## TiS(11-20) surface in P-6m2, t_film = 6.5 Å
optB88-vdW results
electron affinity (EA): 4.1 eV